Simulation summary

ωB97X-D3(BJ) run on gaseous InCp3, name: tris(cyclopentadienyl)indium finished: shortest In-C distance (center to ligand) = 2.215 Å, longest In-C distance (center to ligand) = 3.319 Å, smallest Cp-In-Cp angle = 119 degrees, largest Cp-In-Cp angle = 121 degrees